Calculated properties

[r2SCAN+rVV10] GaS (P63/mmc, No. 194), β-GaS structure, uniaxial tensile stress along [0001]: [2-1-10] lateral strain at a longitudinal tensile strain of 1% = -0.1 %, [2-1-10] lateral strain at a longitudinal tensile strain of 1.75% = -0.1 %, [2-1-10] lateral strain at a longitudinal tensile strain of 2.5% = -0.1 %, [2-1-10] lateral strain at a longitudinal tensile strain of 3.8% = -0.2 %
[DFT (r2SCAN)] AlTi (P4/mmm, No. 123), L1₀ structure, [110] tensile loading, all other stress components relaxed: [001] lateral strain at a longitudinal tensile strain of 1% = -0.4 %, [001] lateral strain at a longitudinal tensile strain of 2.5% = -1.0 %, [001] lateral strain at a longitudinal tensile strain of 5% = -2.2 %